Calculated properties

PBEsol gives CsNa2Sb (space group R3m) a ΔE_f of -0.4 eV/atom.

SevenNet-0 (machine-learned potential) gives LiSc₂OsO₆ (space group P2₁/c, monoclinic) a ΔE_f of -2.4 eV/atom.

LDA gives HfCuGeSi (space group P4/nmm, tetragonal) (remark: doubtful: it includes the strain energy of another functional's geometry) a ΔE_f of -0.5 eV/atom.

OFR2 gives AuTl (space group Pnma, orthorhombic) a ΔE_f of 0.0 eV/atom.

r²SCAN gives Mg₂HgZnS₄ (space group R3m, rhombohedral) (R3m order with 30% unlike pairs) a ΔE_f of -1.1 eV/atom.

PET-OMat-S (machine-learned potential) predicts that Hg3ZnSTe3 (space group R3m) has a ΔE_f of -0.2 eV/atom.

TM gives Mo2RhPt (space group Cmmm) a ΔE_f of -0.2 eV/atom.

vdW-DF-C09 gives SnTiO₃ (space group I4/m, tetragonal) (remark: doubtful: it includes the strain energy of another functional's geometry) a ΔE_f of -2.6 eV/atom.

SCAN predicts that Nb₂CoNi₂Si₄ (space group P3m1, trigonal) (remark: doubtful: it includes the strain energy of another functional's geometry) has a ΔE_f of -0.2 eV/atom.

PET-OMat-S (machine-learned potential) predicts that Fe2NiPd (space group P4/nmm) has a ΔE_f of 0.0 eV/atom.

HSE06 gives ZnCd₃TeSe₃ (space group R3m, rhombohedral) a ΔE_f of -0.7 eV/atom.

PET-MAD-S 1.6 (machine-learned potential) gives NbZnI₄ (space group C2/m, monoclinic) (remark: doubtful: it includes the strain energy of another functional's geometry) a ΔE_f of -0.5 eV/atom.